calcium tantalum oxide Ca2TaO3 in C2/m by LDA (remark: doubtful: a missing or small moment may come from starting with too little spin, or none) => density of states within about 0.4 eV of the Fermi level 0.354 states/eV per atom
Br2Cl4K2Mn in I4/mmm, +2.4% uniaxial strain along [001] by LDA => hole mass (harmonic mean over directions) 1.218 m_e, largest spin moment on one atom 2.781 μB, magnetocrystalline anisotropy (positive for an easy axis) -0.038 meV/atom, magnetocrystalline anisotropy per volume (positive for an easy axis) -0.232 MJ/m³, orbital moment of the most magnetic element 0.001 μB